Calculated properties

When tetragonal AlAu2BaGa (space group I-4m2, no. 119) (cell parameters taken from BaMgAu2Ga) is calculated with HSE06, the DOS within ~0.2 eV of EF is 0.430 states/eV per atom.

When tetragonal Ga3Ni2Pt (space group P4/mmm, no. 123) is calculated with BEEF-vdW, the DOS within ~0.2 eV of EF is 0.467 states/eV per atom.

We ran LDA on tetragonal CeCo2P2 (space group I4/mmm, no. 139) and found that its DOS within ~0.2 eV of EF is 1.030 states/eV per atom, its near-EF spin polarization is -14.14 % and its largest on-site spin moment is 0.592 Bohr magnetons.

When orthorhombic NSc2Sn (space group Immm, no. 71) is calculated with PBEsol, the DOS within ~0.2 eV of EF is 1.260 states/eV per atom and the average vF is 2.323 10⁵ m/s.

We ran PBEsol on hexagonal Al3CoNi2Zr3 (space group P-62m, no. 189) and found that its DOS within ~0.2 eV of EF is 0.710 states/eV per atom.

When tetragonal Ga2MgSrZn (space group I-4m2, no. 119) (at p = 1 GPa) is calculated with WC, the DOS within ~0.2 eV of EF is 0.423 states/eV per atom.

We ran PBEsol on tetragonal Au2GeHgTe4 (space group I-42m, no. 121) and found that its DOS within ~0.2 eV of EF is 0.170 states/eV per atom.

We ran HISS on trigonal CSi3 (space group P3m1, no. 156) (at p = 10 GPa) and found that its DOS within ~0.2 eV of EF is 0.160 states/eV per atom and its average vF is 5.515 10⁵ m/s.